formula; space group; method; formation energy [eV per atom]
Pd8AuSi2; Immm; DFT (r2SCAN); -0.40
YScPdPt; F-43m; DFT (r2SCAN); -1.08
half-Heusler yttrium palladium bismuthide; -; DFT (r2SCAN); -1.05
YZrCu; C2/m; DFT (r2SCAN); -0.09
ZrTaB2; Amm2; DFT (r2SCAN); -0.79
K2LiPu3O12; R-3m; DFT (r2SCAN); -2.33
WNi4Pt3; C2/m; DFT (r2SCAN); -0.14
Ag4S2F3; C2/c; DFT (r2SCAN); -0.82
Ca2ScNi7P3; I-4m2; DFT (r2SCAN); -0.73
Li2Tl3InBr6; C2/m; r2SCAN+rVV10; -1.12
CoPt3; Imm2; DFT (r2SCAN); -0.04
C19H15N2P; P-1; r2SCAN+rVV10; 0.04
FeIrPd; P4/nmm; DFT (r2SCAN); -0.10
C3H12CuN2O9S; P-1; r2SCAN+rVV10; -0.88
Ir2Zn5Ga; Immm; DFT (r2SCAN); -0.24
Y2Mn4Co3C3; C2/c; DFT (r2SCAN); -0.13
Mg3Pt2Ga3; Cmcm; DFT (r2SCAN); -0.61
LaSb5O12; R-3m; DFT (r2SCAN); -1.88
HfZrTa4; F-43m; DFT (r2SCAN); 0.09
Sr3CaZn; C2/m; DFT (r2SCAN); -0.05
SrMgSi2P4; I-4; DFT (r2SCAN); -0.60
Na3NbOF6; P212121; DFT (r2SCAN); -3.17
HfCoSi2; Immm; DFT (r2SCAN); -0.66
K2SbF5; Cmcm; DFT (r2SCAN); -2.83